Simulation summary

According to PET-MAD-S 1.6 (machine-learned potential), Al5 N2 Sb3 [Cm] has a ΔEf of -0.40 eV atom⁻¹. According to DFT-r2SCAN, Hf4WMn5 [P4/mmm] (remark: doubtful) has a ΔEf of 0.02 eV atom⁻¹.